Computed values

formula & case & method & remark & Bader charge of Al (ground state) [e] & Bader charge of Al (with the core hole, counting its charge) [e] & adsorbate's gain of Bader electrons with the core hole (which overstates the charge transfer) \\
\hline
amorphous SiO2 surface at a coverage of 4.1 Si-CH3 groups per nm² & Al atom (bonded to O and 2 C, and to O of the surface) of intact adsorbed AlMe2(OiPr), coverage = 0.69/nm2 & r2SCAN on r2SCAN+rVV10 geometries & one small patch, and a learned potential made the glass & 2.35 & 2.56 & 0.19 \\